Relaxed structures from a DFT study of interstitial Ru at the 90° Shockley partial in Si (Fd-3m)

They can include metastable forms and reference structures, such as a clean host or a free molecule. Learned potentials proposed many of the starting structures, and made any amorphous part.

The defect in the dipole's cell (RuSi576, charge +1, net moment 1 μB), relaxed in r2SCAN:
577
Lattice="18.8602 -18.9094 0.0129 21.0645 18.9094 -0.0214 0 0 15.3992" pbc="T T T"
Si 19.642 -16.154 0.023
Si 21.829 -15.355 0.023
Si 15.073 -12.994 0.018
Si 21.733 -13 0.016
Si 17.294 -12.202 0.02
Si 23.917 -12.177 0.013
Si 10.551 -9.865 0.021
Si 17.26 -9.838 0.015
Si 23.882 -9.84 0.009
Si 19.485 -9.055 0.013
Si 19.514 -6.694 0.012
Si 28.294 -6.02 0.015
Si 8.259 -5.885 0.013
Si 15.069 -5.896 0.008
Si 21.743 -5.91 0.008
Si 28.304 -3.7 0.045
Si 21.849 -3.551 0.008
Si 8.185 -3.512 0.002
Si 15.168 -3.53 0.006
Si 3.681 -2.76 0.023
Si 17.441 -2.754 0.006
Si 24.09 -2.774 -0.002
Si 17.744 -0.405 0.014
Si 1.09 0.395 0.034
Si 19.985 0.397 -0.003
Si 20.263 2.747 0.007
Si 34.018 2.719 0.017
Si 7.342 2.788 0.004
Si 13.746 2.895 0.017
Si 29.35 3.43 0.037
Si 22.514 3.541 0.008
Si 15.953 3.612 0.007
Si 36.232 3.552 0.009
Si 29.37 5.83 0.023
Si 16.013 5.949 0.008
Si 22.619 5.9 0.006
Si 31.614 6.643 0.005
Si 18.225 6.712 0.003
Si 24.863 6.675 0.011
Si 24.893 9.042 0.006
Si 18.246 9.058 0.003
Si 13.835 9.848 0.021
Si 20.454 9.848 0
Si 27.128 9.826 0.016
Si 13.808 12.192 0.039
Si 20.421 12.204 -0.003
Si 27.103 12.202 0.004
Si 16.016 12.939 -0.015
Si 22.63 12.992 -0.002
Si 22.538 15.351 -0.004
Si 18.107 16.135 -0.01
Si 3.354 -0.4 0.085
Si 7.633 0.425 0.075
Si 13.351 0.613 0.264
Si 31.377 -0.692 1.244
Si 11.138 0.616 1.257
Si 11.72 -3.425 1.808
Si 33.616 -0.601 1.8
Si 10.581 2.867 1.761
Si 16.33 -16.142 1.948
Si 18.53 -15.345 1.949
Si 18.423 -12.99 1.943
Si 25.026 -12.961 1.925
Si 13.905 -12.251 1.945
Si 20.629 -12.203 1.94
Si 13.894 -9.859 1.934
Si 20.59 -9.848 1.936
Si 27.187 -9.818 1.906
Si 16.134 -9.061 1.943
Si 22.797 -9.056 1.936
Si 29.41 -9.096 1.926
Si 9.431 -9.042 1.946
Si 29.393 -6.773 1.931
Si 16.165 -6.685 1.943
Si 22.816 -6.708 1.936
Si 9.435 -6.637 1.933
Si 18.412 -5.907 1.939
Si 25.029 -5.937 1.929
Si 11.686 -5.824 1.872
Si 25.101 -3.59 1.94
Si 18.517 -3.543 1.941
Si 33.782 -2.923 1.939
Si 20.77 -2.755 1.93
Si 14.057 -2.701 1.91
Si 27.608 -0.506 1.913
Si 21.058 -0.404 1.91
Si 23.339 0.383 1.861
Si 37.725 0.408 1.921
Si 23.627 2.734 1.919
Si 4.079 2.759 1.938
Si 16.967 2.759 1.935
Si 32.758 3.392 1.944
Si 19.194 3.547 1.933
Si 25.919 3.485 1.923
Si 6.23 3.606 1.908
Si 12.714 3.73 1.921
Si 32.729 5.808 1.93
Si 19.297 5.902 1.928
Si 25.992 5.864 1.925
Si 12.735 6.037 1.929
Si 21.521 6.696 1.928
Si 8.345 6.768 1.863
Si 14.945 6.751 1.931
Si 28.267 9.029 1.939
Si 14.945 9.082 1.936
Si 21.555 9.056 1.927
Si 17.15 9.849 1.927
Si 23.78 9.844 1.928
Si 17.116 12.191 1.924
Si 23.755 12.209 1.926
Si 19.308 12.988 1.923
Si 25.978 13.007 1.928
Si 19.213 15.338 1.917
Si 21.399 16.141 1.919
Si 21.092 18.501 1.93
Si 31.546 -5.888 1.951
Si 4.835 -3.537 1.952
Si 31.519 -3.487 1.995
Si 27.316 -2.85 1.971
Si 7.058 -2.708 1.959
Si 14.532 -0.373 2.01
Si 4.484 0.412 2.006
Si 16.749 0.404 1.96
Si 30.407 2.681 2.036
Si 28.252 6.628 1.959
Si 6.796 -0.342 2.111
Si 29.776 0.406 2.461
Si 11.238 -0.343 3.465
Si 9.471 3.681 3.696
Si 26.085 -9.08 3.84
Si 12.792 -6.63 3.828
Si 10.66 -2.649 3.756
Si 24.293 -0.416 3.829
Si 36.649 -0.41 3.829
Si 26.515 0.358 3.796
Si 34.381 0.381 3.795
Si 13.688 2.782 3.827
Si 22.525 3.537 3.843
Si 36.233 3.548 3.847
Si 22.629 5.902 3.847
Si 9.451 6.006 3.764
Si 24.875 6.681 3.845
Si 18.236 9.039 3.848
Si 24.91 9.058 3.847
Si 13.835 9.869 3.845
Si 20.413 12.192 3.848
Si 27.145 12.252 3.849
Si 22.62 12.982 3.849
Si 22.521 15.339 3.845
Si 18.118 16.142 3.847
Si 19.65 -16.148 3.875
Si 21.836 -15.345 3.874
Si 15.075 -12.999 3.866
Si 21.734 -12.996 3.865
Si 17.296 -12.208 3.867
Si 23.926 -12.201 3.859
Si 10.548 -9.867 3.867
Si 23.885 -9.859 3.857
Si 17.262 -9.845 3.863
Si 19.486 -9.061 3.861
Si 12.777 -9.029 3.851
Si 26.082 -6.755 3.852
Si 19.513 -6.702 3.86
Si 28.298 -6.055 3.858
Si 15.053 -5.869 3.866
Si 21.736 -5.911 3.859
Si 8.322 -5.805 3.867
Si 28.317 -3.752 3.874
Si 21.833 -3.556 3.858
Si 34.831 -3.629 3.899
Si 15.127 -3.492 3.871
Si 8.311 -3.389 3.857
Si 3.657 -2.769 3.868
Si 24.057 -2.77 3.857
Si 17.42 -2.741 3.867
Si 3.339 -0.408 3.875
Si 17.726 -0.391 3.919
Si 1.108 0.403 3.855
Si 13.435 0.425 3.903
Si 19.999 0.396 3.867
Si 20.273 2.747 3.854
Si 26.994 2.691 3.88
Si 34.012 2.731 3.851
Si 7.297 2.89 3.859
Si 15.903 3.559 3.855
Si 29.358 5.832 3.918
Si 15.991 5.912 3.853
Si 31.612 6.639 3.862
Si 18.208 6.689 3.851
Si 11.644 6.771 3.85
Si 11.637 9.091 3.856
Si 20.444 9.836 3.851
Si 27.148 9.86 3.855
Si 13.808 12.214 3.854
Si 16.019 12.947 3.861
Si 30.435 -2.836 4.016
Si 29.328 3.432 3.989
Si 7.706 0.6 4.127
Si 29.843 -0.616 4.62
Si 9.91 0.605 5.126
Si 27.645 -0.628 5.577
Si 10.448 2.85 5.629
Si 11.711 -3.434 5.742
Si 33.433 -0.438 5.743
Si 37.742 0.405 5.748
Si 8.356 6.741 5.715
Si 16.313 -16.15 5.8
Si 18.518 -15.354 5.801
Si 18.417 -12.996 5.796
Si 25.023 -12.95 5.798
Si 13.946 -12.201 5.79
Si 20.625 -12.21 5.793
Si 20.584 -9.855 5.789
Si 13.915 -9.827 5.775
Si 27.191 -9.836 5.76
Si 22.791 -9.067 5.781
Si 29.397 -9.074 5.792
Si 9.429 -9.046 5.793
Si 16.15 -9.046 5.786
Si 29.392 -6.753 5.8
Si 16.177 -6.68 5.781
Si 22.806 -6.723 5.784
Si 9.433 -6.645 5.789
Si 25.015 -5.957 5.777
Si 31.591 -5.993 5.822
Si 18.42 -5.905 5.784
Si 11.68 -5.831 5.766
Si 4.818 -3.554 5.785
Si 25.071 -3.625 5.782
Si 18.524 -3.547 5.783
Si 27.278 -2.915 5.778
Si 20.771 -2.753 5.783
Si 33.704 -2.8 5.787
Si 7.027 -2.711 5.774
Si 14.019 -2.694 5.82
Si 21.056 -0.404 5.789
Si 4.319 0.404 5.83
Si 16.597 0.411 5.847
Si 23.291 0.403 5.77
Si 4.081 2.768 5.788
Si 16.955 2.755 5.784
Si 23.597 2.75 5.78
Si 19.191 3.539 5.777
Si 25.871 3.523 5.781
Si 32.869 3.522 5.801
Si 6.238 3.625 5.803
Si 12.662 3.582 5.754
Si 12.705 5.927 5.759
Si 19.295 5.898 5.776
Si 25.972 5.89 5.779
Si 32.789 5.892 5.783
Si 14.909 6.716 5.769
Si 21.523 6.685 5.774
Si 28.224 6.672 5.808
Si 21.554 9.046 5.774
Si 14.925 9.063 5.77
Si 28.256 9.055 5.787
Si 17.143 9.813 5.774
Si 23.78 9.83 5.775
Si 17.119 12.151 5.773
Si 23.749 12.195 5.772
Si 19.305 12.983 5.771
Si 25.97 12.991 5.773
Si 19.223 15.339 5.772
Si 21.41 16.142 5.774
Si 21.132 18.508 5.766
Si 31.571 -3.672 5.869
Si 6.529 -0.377 5.888
Si 14.273 -0.333 5.948
Si 30.646 2.692 5.891
Si 31.254 0.388 6.162
Si 9.817 -0.375 7.312
Si 10.409 -2.683 7.599
Si 24.418 -0.414 7.645
Si 26.716 0.34 7.558
Si 34.518 0.368 7.638
Si 9.467 3.67 7.588
Si 9.442 5.992 7.641
Si 19.646 -16.151 7.727
Si 21.833 -15.35 7.725
Si 15.074 -12.995 7.721
Si 21.739 -12.994 7.717
Si 17.295 -12.202 7.721
Si 23.923 -12.167 7.714
Si 10.548 -9.861 7.721
Si 17.26 -9.837 7.716
Si 23.895 -9.826 7.709
Si 12.784 -9.05 7.702
Si 19.485 -9.054 7.714
Si 26.103 -9.047 7.684
Si 12.813 -6.665 7.678
Si 19.512 -6.694 7.713
Si 26.12 -6.709 7.699
Si 8.258 -5.885 7.713
Si 15.068 -5.895 7.708
Si 21.739 -5.907 7.709
Si 28.333 -5.943 7.718
Si 28.378 -3.599 7.73
Si 34.812 -3.636 7.686
Si 8.185 -3.512 7.702
Si 15.166 -3.528 7.707
Si 21.842 -3.548 7.711
Si 3.68 -2.761 7.726
Si 17.439 -2.753 7.708
Si 24.074 -2.759 7.702
Si 17.745 -0.403 7.718
Si 36.729 -0.413 7.68
Si 19.987 0.398 7.703
Si 20.261 2.747 7.708
Si 27.018 2.696 7.671
Si 34.023 2.707 7.724
Si 7.342 2.786 7.704
Si 13.747 2.895 7.716
Si 29.326 3.448 7.735
Si 22.51 3.541 7.708
Si 15.953 3.618 7.703
Si 36.231 3.551 7.714
Si 29.358 5.841 7.716
Si 22.617 5.899 7.706
Si 16.01 5.958 7.7
Si 31.609 6.648 7.704
Si 11.646 6.733 7.679
Si 18.226 6.71 7.703
Si 24.862 6.672 7.71
Si 24.892 9.04 7.706
Si 11.643 9.053 7.685
Si 18.245 9.055 7.705
Si 13.846 9.823 7.71
Si 20.454 9.846 7.7
Si 27.126 9.829 7.716
Si 13.827 12.152 7.73
Si 20.419 12.201 7.699
Si 27.102 12.204 7.704
Si 16.019 12.938 7.687
Si 22.629 12.99 7.699
Si 22.537 15.348 7.701
Si 18.108 16.132 7.691
Si 30.589 -2.855 7.826
Si 3.357 -0.402 7.794
Si 1.096 0.396 7.752
Si 7.633 0.424 7.775
Si 13.356 0.612 7.964
Si 31.15 -0.616 8.317
Si 11.141 0.614 8.955
Si 33.327 -0.609 9.391
Si 11.72 -3.424 9.509
Si 10.582 2.864 9.46
Si 18.422 -12.991 9.643
Si 25.024 -12.966 9.624
Si 13.897 -12.254 9.642
Si 20.629 -12.201 9.64
Si 13.891 -9.862 9.633
Si 20.593 -9.846 9.635
Si 27.183 -9.83 9.604
Si 16.131 -9.063 9.642
Si 29.401 -9.111 9.619
Si 9.43 -9.041 9.647
Si 22.801 -9.048 9.635
Si 29.397 -6.794 9.621
Si 16.163 -6.686 9.644
Si 22.826 -6.698 9.631
Si 9.434 -6.636 9.634
Si 18.409 -5.907 9.639
Si 25.041 -5.918 9.622
Si 11.686 -5.823 9.573
Si 25.131 -3.567 9.624
Si 18.514 -3.543 9.643
Si 33.749 -2.9 9.626
Si 20.765 -2.753 9.634
Si 14.057 -2.699 9.611
Si 21.054 -0.403 9.627
Si 27.579 -0.435 9.577
Si 23.329 0.388 9.586
Si 37.701 0.398 9.636
Si 23.621 2.737 9.623
Si 4.079 2.756 9.639
Si 16.966 2.765 9.635
Si 32.733 3.387 9.633
Si 19.196 3.546 9.636
Si 25.911 3.486 9.622
Si 6.229 3.602 9.608
Si 12.715 3.728 9.621
Si 32.721 5.802 9.624
Si 19.297 5.901 9.63
Si 25.989 5.864 9.627
Si 12.736 6.034 9.628
Si 14.947 6.747 9.632
Si 21.522 6.694 9.631
Si 8.341 6.758 9.561
Si 28.265 9.031 9.639
Si 14.948 9.076 9.64
Si 21.554 9.054 9.628
Si 17.15 9.848 9.629
Si 23.78 9.84 9.629
Si 17.112 12.19 9.628
Si 23.755 12.205 9.627
Si 19.305 12.987 9.625
Si 25.978 13.005 9.63
Si 19.206 15.337 9.622
Si 21.393 16.139 9.623
Si 21.077 18.498 9.639
Si 16.326 -16.149 9.651
Si 18.527 -15.347 9.651
Si 31.59 -6.034 9.691
Si 31.586 -3.718 9.733
Si 4.835 -3.539 9.653
Si 27.346 -2.795 9.652
Si 7.059 -2.709 9.66
Si 14.535 -0.372 9.713
Si 4.488 0.411 9.71
Si 16.752 0.408 9.664
Si 30.378 2.664 9.71
Si 28.248 6.633 9.658
Si 6.799 -0.343 9.812
Si 29.768 0.366 9.875
Si 11.238 -0.343 11.164
Si 34.226 0.327 11.424
Si 9.471 3.678 11.396
Si 26.084 -9.082 11.535
Si 26.084 -6.756 11.542
Si 12.791 -6.631 11.528
Si 28.299 -6.061 11.538
Si 28.331 -3.757 11.544
Si 24.072 -2.764 11.545
Si 10.659 -2.649 11.457
Si 24.333 -0.413 11.542
Si 36.55 -0.421 11.506
Si 26.565 0.363 11.522
Si 33.983 2.697 11.533
Si 13.688 2.783 11.528
Si 36.208 3.529 11.541
Si 9.45 6.001 11.463
Si 11.643 6.766 11.548
Si 18.235 9.039 11.55
Si 20.411 12.192 11.549
Si 27.146 12.25 11.55
Si 22.619 12.981 11.549
Si 22.519 15.337 11.544
Si 18.098 16.143 11.546
Si 19.649 -16.149 11.574
Si 21.835 -15.346 11.574
Si 15.062 -13.014 11.562
Si 21.733 -12.997 11.565
Si 17.286 -12.217 11.565
Si 23.925 -12.202 11.558
Si 10.547 -9.87 11.566
Si 17.259 -9.851 11.561
Si 23.885 -9.86 11.554
Si 19.484 -9.064 11.559
Si 12.775 -9.031 11.55
Si 19.515 -6.703 11.557
Si 15.052 -5.87 11.566
Si 21.739 -5.909 11.554
Si 8.322 -5.806 11.568
Si 21.844 -3.554 11.553
Si 34.805 -3.613 11.586
Si 15.126 -3.492 11.572
Si 8.311 -3.391 11.558
Si 30.472 -2.904 11.645
Si 3.655 -2.77 11.568
Si 17.419 -2.74 11.569
Si 3.338 -0.41 11.575
Si 17.727 -0.39 11.626
Si 1.105 0.402 11.554
Si 13.434 0.426 11.603
Si 20.003 0.396 11.582
Si 20.275 2.748 11.559
Si 26.994 2.698 11.583
Si 7.298 2.887 11.559
Si 22.528 3.537 11.551
Si 15.902 3.561 11.558
Si 29.356 5.827 11.61
Si 15.99 5.914 11.558
Si 22.63 5.901 11.552
Si 31.608 6.634 11.557
Si 18.207 6.689 11.553
Si 24.877 6.677 11.55
Si 11.636 9.083 11.552
Si 24.911 9.055 11.55
Si 13.847 9.827 11.574
Si 20.443 9.836 11.553
Si 27.149 9.858 11.557
Si 13.825 12.153 11.603
Si 16.009 12.955 11.562
Si 29.318 3.431 11.665
Si 7.709 0.598 11.827
Si 29.982 -0.632 12.002
Si 9.912 0.606 12.827
Si 27.833 -0.668 13.231
Si 10.448 2.85 13.33
Si 11.71 -3.435 13.442
Si 37.702 0.397 13.41
Si 8.355 6.739 13.412
Si 16.302 -16.155 13.49
Si 18.51 -15.358 13.497
Si 18.412 -13 13.493
Si 25.021 -12.952 13.496
Si 13.935 -12.215 13.487
Si 20.621 -12.212 13.49
Si 20.583 -9.856 13.487
Si 13.91 -9.836 13.473
Si 27.187 -9.839 13.456
Si 16.146 -9.052 13.484
Si 22.791 -9.067 13.479
Si 29.395 -9.08 13.485
Si 9.43 -9.05 13.493
Si 29.383 -6.761 13.488
Si 16.176 -6.683 13.48
Si 22.808 -6.72 13.478
Si 9.433 -6.648 13.489
Si 25.019 -5.955 13.466
Si 31.571 -5.974 13.532
Si 18.421 -5.907 13.482
Si 11.68 -5.832 13.466
Si 4.819 -3.554 13.484
Si 25.088 -3.617 13.467
Si 18.529 -3.547 13.48
Si 27.307 -2.931 13.458
Si 20.781 -2.755 13.48
Si 33.68 -2.801 13.491
Si 7.028 -2.712 13.474
Si 14.017 -2.695 13.52
Si 21.079 -0.407 13.498
Si 33.364 -0.449 13.463
Si 4.322 0.404 13.525
Si 16.591 0.411 13.548
Si 23.328 0.395 13.481
Si 23.609 2.747 13.487
Si 4.081 2.767 13.486
Si 16.955 2.754 13.485
Si 19.191 3.54 13.478
Si 25.883 3.518 13.49
Si 32.847 3.491 13.485
Si 6.238 3.624 13.502
Si 12.661 3.584 13.455
Si 12.703 5.929 13.461
Si 19.295 5.899 13.477
Si 25.977 5.887 13.488
Si 32.776 5.87 13.478
Si 14.911 6.707 13.484
Si 21.523 6.687 13.476
Si 28.232 6.661 13.51
Si 14.929 9.05 13.497
Si 21.554 9.047 13.475
Si 28.259 9.047 13.489
Si 17.141 9.817 13.475
Si 23.78 9.83 13.475
Si 17.117 12.157 13.469
Si 23.75 12.196 13.471
Si 19.303 12.986 13.472
Si 25.971 12.991 13.473
Si 19.216 15.343 13.467
Si 21.404 16.143 13.47
Si 21.107 18.506 13.45
Si 31.532 -3.641 13.576
Si 6.53 -0.377 13.586
Si 14.268 -0.333 13.649
Si 30.615 2.649 13.559
Si 31.138 0.3 13.748
Si 9.817 -0.375 15.012
Si 10.408 -2.683 15.299
Si 24.484 -0.439 15.343
Ru 29.573 -0.43 15.349
Si 26.844 0.323 15.252
Si 34.525 0.392 15.298
Si 9.466 3.674 15.289
Si 9.442 5.997 15.341
Si 12.786 -9.052 15.4
Si 26.086 -9.07 15.382
Si 12.814 -6.666 15.377
Si 26.083 -6.74 15.396
Si 34.813 -3.639 15.373
Si 30.377 -2.676 15.388
Si 36.735 -0.408 15.369
Si 27.049 2.693 15.381
Si 11.646 6.739 15.381
Si 11.64 9.062 15.386
